Hf$_2$RuN$_3$ (Immm) / r2SCAN meta-GGA / E$_f$: -1.19 eV atom⁻¹
KBrCl2 (R-3m) / r2SCAN meta-GGA / E$_f$: -1.22 eV atom⁻¹
Ca$_2$CdSeO$_6$ (R-3) / HSE06 hybrid DFT / E$_f$: -1.75 eV atom⁻¹
MgZrAu$_2$ (P6$_3$/mmc) / GGA-PBEsol / E$_f$: -0.58 eV atom⁻¹
CaLa3Al8 (P3m1) / r2SCAN meta-GGA / E$_f$: -0.48 eV atom⁻¹
CsC$_8$ (P6/mmm) / GGA-PBEsol / E$_f$: -0.10 eV atom⁻¹; vs measured: CsC8 (phase not stated): formation enthalpy -83.2 kJ/mol
PtAgCu (I4mm) / GGA-PBEsol / E$_f$: -0.03 eV atom⁻¹
AsTe$_2$ (C2/m) / PBEsol+D3 (remark: doubtful: it includes the strain energy of another functional's geometry) / E$_f$: 0.06 eV atom⁻¹